Calculated properties

formula  symmetry  case  functional  remark  CBM depth below vacuum [eV]
(10-11) hexagonal AgF surface  #194  top layer a half-occupied layer of F, then Ag, from the bulk band edges  r²SCAN  -  6.08
Sn2IF3  Cmcm  (100) surface, ending in Sn2IF3 over Sn2IF3, from the bulk band edges  r²SCAN  -  2.67
monoclinic ErO(OH)  -  (100) facet, top layer H, then 2 O, from the bulk band edges  HSE06  4f levels left out  0.34
(01-1) β-Mg2V2O7 surface  -  top layer O, then O, from the bulk band edges  r²SCAN  -  5.47
Tl2Zn(SO4)2·6H2O  P21/c  (100) surface, ending in O over O and TlH, from the bulk band edges  HSE06  -  1.58
(001) monoclinic BiMoO4F surface  #12  top layer Bi, then O2F, from the bulk band edges  HSE06  -  2.91
Cu2InGaTe2Se2  C2  (110) surface, ending in Te over Ga, from the bulk band edges  HSE06  -  4.30
Cu3GaAl2Se6  C2  (111) surface, ending in 3 Se over Ga2Al, 3 Se and 3 Al, from the bulk band edges  HSE06  -  3.94
(121) orthorhombic HoFeO3 surface  -  top layer O, then 2 O, O and O, from the bulk band edges  r2SCAN+U  4f levels left out  3.91
(10-13) trigonal InSiS3 surface  #162  top layer S, then S, a half-occupied layer of Si, S, In, S and S, from the bulk band edges  HSE06  -  4.55
YNbO2(SeO3)2  Cmce  (010) surface, ending in half a plane of O over O, from the bulk band edges  r²SCAN  -  4.31
(11-1) monoclinic SrRuO3 surface  #11  top layer O, then O and Ru, from the bulk band edges  r²SCAN  -  3.35